First-principles data

At the MGGAC level, TaV2Rh3Ni6 (C2/m) shows a near-Fermi-level density of states (DOS, window half-width ≈ 0.4 eV) of 0.828 states/eV per atom.
According to rSCAN, a substitutional P impurity at the N site (next to 5 Ti and 1 Zr) in Ti4ZrN5 (I4/m) (1 in 15) has a near-Fermi-level density of states (DOS, window half-width ≈ 0.4 eV) of 0.423 states/eV per atom.
At the HSE06+D3 level, a two-dimensional crystal of TiP2O6F2 (P-3m1) (2 layers) shows an E_vac − E_CBM of 4.95 eV.
According to MACE-MPA-0 (machine-learned potential), PdNi4Cu4 (I4/mmm) has a heat of formation of 0.00 eV atom⁻¹.
At the LDA level, the (100) surface of SrCaTe4 (P4/nbm) (10.3 Å film) shows a VBM depth below vacuum of 5.02 eV.
At the r²SCAN+D3(BJ) level, a two-dimensional crystal of PtHfSe2Te2 (Cm) (3 layers) (remark: doubtful) shows a VBM depth below vacuum of 5.04 eV.
At the PBEsol level, a (100) slab of CuIr2Nb (I4/mmm) (3.9 Å film) shows a near-Fermi-level density of states (DOS, window half-width ≈ 0.2 eV) of 1.038 states/eV per atom.
According to LDA, InAu2SbBi2 (R3m) has a calculated Eg of 0.00 eV.
At the HSE06 level, a (010) slab of IrYSi (Pnma) (8.4 Å film) shows a vacuum work function of 3.66 eV.
At the r2SCAN level, RuTaGe (P-6m2) shows a near-Fermi-level density of states (DOS, window half-width ≈ 0.2 eV) of 0.462 states/eV per atom and a mean carrier speed at the Fermi energy of 6.278 10⁵ m/s.
According to HISS, a two-dimensional crystal of Mo2SSe3 (Pmc21) (2 layers) has a calculated lowest direct band-gap energy E_dir of 1.778 eV.
According to rev-vdW-DF2, Sn2Mg6Ba (P4/mmm) has a near-Fermi-level density of states (DOS, window half-width ≈ 0.4 eV) of 0.344 states/eV per atom.